First-principles data

With PET-MAD-S 1.6 (machine-learned potential), we obtain for Pd2Ta5 (space group I4/mmm, no. 139) a bulk modulus B0 of 161 GPa.
With PBEsol+DMFT, we obtain for Nb2O9Pb3Zr (space group P-3m1, no. 164) a maximum long-time d-shell magnetic moment in the paramagnetic phase of 0.247 μB, a largest instantaneous d-shell magnetic moment of 1.476 μB and a quasiparticle mass renormalization of 1.221.
With GFN1-xTB (tight binding), we obtain for titanium carbide (space group P6_3/mmc, no. 194) a Debye temperature from elastic constants of 766.8 K. Measurements on TiC (Fm-3m) find a Debye temperature of 940 K (from elastic constants).
Calculations on AgNi2S4V (space group P-42m, no. 111) with MACE-MPA-0 (machine-learned potential) (remark: without LO-TO splitting) yield a highest optical phonon frequency at Γ of 367 cm^-1.
With HISS, we obtain for Nb6O16Pb (space group Amm2, no. 38) a theoretical E_gap of 3.60 eV.
With LDA, we obtain for Ni2SSe2 (space group R-3m, no. 166) a cell volume per atom of 15.3 A^3/atom.
With SevenNet-0 (machine-learned potential), we obtain for CeInPd2 (space group Fm-3m, no. 225) (remark: without LO-TO splitting) a highest optical phonon frequency at Γ of 106 cm^-1.
Calculations on HfZnZr4 (space group P4/mmm, no. 123) with PET-OMat-S (machine-learned potential) yield an elastic constant C44 of 57.82 GPa, a ν_VRH of 0.310, a polycrystalline longitudinal elastic wave velocity vl of 4.290 km/s, a vt (polycrystal) of 2.252 km/s and a Debye temperature from elastic constants of 269.0 K.